Computed values

Within r²SCAN+rVV10, C16H14Cu2I2S2 (P-1) is found to have a minimum carbon–hydrogen bond distance d_min of 1.08 Å, a C–C nearest-neighbor distance of 1.21 Å, a minimum carbon–sulfur bond distance d_min of 1.77 Å, a minimum copper–sulfur bond distance d_min of 2.27 Å and a minimum copper–iodine bond distance d_min of 2.60 Å. Y12Pd5In (Immm) was studied in r2SCAN, where its minimum yttrium–palladium bond distance d_min equals 2.74 Å and its minimum yttrium–indium bond distance d_min equals 3.36 Å. Within r²SCAN+rVV10, GeSSb4Te6 (P-3m1) is found to have a minimum antimony–sulfur bond distance d_min of 2.93 Å, a minimum germanium–tellurium bond distance d_min of 2.96 Å and a minimum antimony–tellurium bond distance d_min of 2.98 Å. BaGa9Ir2 (P6/mmm) was studied in r2SCAN, where its minimum iridium–gallium bond distance d_min equals 2.35 Å and its minimum barium–gallium bond distance d_min equals 3.54 Å. Within r²SCAN+rVV10, Ba5OP2 (Pnma) is found to have a minimum barium–oxygen bond distance d_min of 2.56 Å and a minimum barium–phosphorus bond distance d_min of 3.19 Å. Within r2SCAN, Ba8Sr3 (C2/m) is found to have a Sr–Sr nearest-neighbor distance of 4.26 Å, a Ba–Ba nearest-neighbor distance of 4.27 Å and a minimum barium–strontium bond distance d_min of 4.31 Å. LiMn2O12P3 (P-1) was studied in r²SCAN+U, where its minimum phosphorus–oxygen bond distance d_min equals 1.52 Å, its minimum manganese–oxygen bond distance d_min equals 1.84 Å and its minimum lithium–oxygen bond distance d_min equals 1.90 Å. Within r2SCAN, CaGd4O7 (P-1) is found to have a minimum gadolinium–oxygen bond distance d_min of 2.15 Å and a minimum calcium–oxygen bond distance d_min of 2.20 Å.